Simulation summary

Crystal  Symmetry  Case  Theory  Remark  Result
Hg2Zn3S5  Imm2  (100) surface, 7.8 Å film  HSE06 hybrid DFT  -  electron affinity 4.0 eV
(11-20) Nb4AlGeC2 surface  P-6m2  4.7 Å film  HSE06 hybrid DFT  -  calculated band gap 0.0 eV
ordered Sn0.5Ge0.5S0.5Se0.5  P2_1/m  sheet, 2 layers  HSE06@PBE  -  electron affinity 3.7 eV
CaCuF5  C2/c  Na substitutional on Ca (Na_Ca), 1 in 4  r2SCAN meta-GGA  not the ground state  lattice constant a 8.880 Å; lattice constant b 6.365 Å; lattice constant c 7.472 Å; mean distance from the doped site to its 7 nearest neighbours 2.328 Å; change in volume per atom -0.875 %
delta′-niobium nitride  -  -  HSE06 hybrid DFT  -  density of states within about 0.4 eV of the Fermi level 0.140 states/eV per atom
Sc4Co3Zn  P4/mmm  Al substitutional on Zn (Al_Zn), 1 in 4  r²SCAN+rVV10  -  density of states within about 0.4 eV of the Fermi level 0.492 states/eV per atom; spin polarisation near the Fermi level 15.96 %; largest spin moment on one atom 1.258 μB
Zr3TaSi2  Fmm2  W substitutional on Ta (W_Ta), 1 in 6  PET-OMat-S (machine-learned potential)  -  substitution energy 0.7 eV
calcium metagermanate wollastonite  -  Au substitutional on Ge (Au_Ge) (site 2 of 3), 1 in 6  r²SCAN+rVV10  doubtful: it includes the strain energy of another functional's geometry  substitution energy 7.4 eV
rock-salt YS  Fm-3m  Se substituting for S, 25% Se  BLYP  -  density of states within about 0.4 eV of the Fermi level 0.503 states/eV per atom
Cu2CdSiSe3Te  Cm  -  DFT (PBEsol)  -  mean electron mass 0.05 m_e
(010) ordered BeHg0.5Zn0.5S2 surface  Cm  5.5 Å film  r2SCAN meta-GGA  -  surface energy 0.4 J/m2
MgFeF4  C2/c  (001) surface, 3.6 Å film  BEEF-vdW  -  net moment 0.7 μB/atom